Computed values

## CaAlB3O7 (space group Cmme, #67)
r2SCAN results
bulk over shear modulus: 1.53
longitudinal sound speed: 10.4 km/s
transverse sound speed: 6.13 km/s
mean sound speed: 6.79 km/s
Debye temperature: 991 K
minimum lattice thermal conductivity: 3.0 W/(m K)

## Li2Sr4Cd3P6 (space group Cmcm)
r2SCAN results
electron density of states mass: 1.2 m_e
effective density of conduction states at 300 K: 3.4e+19 per cm³
distance to the next conduction band: 0.00 eV
hole mass: 0.55 m_e
hole density of states mass: 0.94 m_e
effective density of valence states at 300 K: 2.3e+19 per cm³

## ordered In0.5Al0.5F2 (space group C2/c, #15)
r2SCAN results
mean Bader basin volume (In): 24.7 Å³
mean Bader basin volume (Al): 3.0 Å³
mean Bader basin volume (F): 13.2 Å³

## CaAu4Ge (space group Pmma)
r2SCAN results
interband ε2 (3 eV): 11
interband ε2 (5 eV): 5.3

## Ba2MnPaS5 (space group Cmc21, #36)
r²SCAN+rVV10 shifted to the HSE06 gap results
calculated onset above band gap: 0.36 eV
onset of direct absorption at 10 per μm: 4.25 eV
direct absorption at 589 nm: 0.72 per μm
efficiency of an ideal solar cell 0.5 μm thick by direct absorption: 17.2 %

## YMnCoGe2 (space group I-4m2, #119)
r2SCAN results
volume: 17 Å³ per atom

## Rb2K3TlF6 (space group C2/m, #12)
r2SCAN results
energy above hull: 12 meV/atom
cohesive energy: 3.67 eV/atom
density: 4.11 g/cm³
formation energy with spin-orbit coupling: -2.708 eV/atom

## CaIn2Te4 (space group I422, #97)
r²SCAN+rVV10 results
mean Bader charge (Ca): 1.53 e
mean Bader charge (In): 0.80 e
mean Bader charge (Te): -0.78 e

## NiCoV4O12 (space group P1, #1)
r²SCAN+U results
effective density of valence states at 300 K: 3.1e+20 per cm³
distance to the next valence band of its spin: 0.10 eV
distance to the valence top of the other spin: 0.38 eV

## Ca2Pt2P (space group C2/c)
r2SCAN results
reflectance (450 nm): 42 %
reflectance (550 nm): 42 %
reflectance (633 nm): 43 %
reflectance (650 nm): 45 %

## BaPd2In (space group R-3m, #166)
r2SCAN results
elastic constant (C11): 106 GPa
elastic constant (C12): 55.6 GPa
elastic constant (C13): 26.5 GPa
elastic constant (C33): 69.2 GPa
elastic constant (C44): 14.0 GPa
elastic constant (C14): -0.2 GPa

## Rb3YAc2Te6 (space group C2/m)
r²SCAN+rVV10 results
calculated least direct gap with spin-orbit coupling: 2.24 eV

## Y3IrPtAgIn3 (space group P-6, #174)
r2SCAN results
permittivity at 633 nm (ε1): 0.77
permittivity at 633 nm (ε2): 20

## ScPSe4 (space group C2/m)
r²SCAN+rVV10 shifted to the HSE06 gap results
refractive index at 589 nm (at 13° from c): 2.95
refractive index at 589 nm (along b): 3.02
refractive index at 589 nm (at 12° from a): 3.74

## Y2RhCuAl4 (space group Amm2, #38)
r2SCAN results
remark: metallic, and in good metals electrons carry most of the heat
bulk over shear modulus: 1.64
longitudinal sound speed: 5.81 km/s
transverse sound speed: 3.37 km/s
mean sound speed: 3.74 km/s
Debye temperature: 421 K
minimum lattice thermal conductivity: 1.0 W/(m K)

## Li4Ba2SrAs4 (space group Immm)
r2SCAN results
elastic constant (C44): 25.4 GPa
elastic constant (C55): 37.4 GPa
elastic constant (C66): 36.0 GPa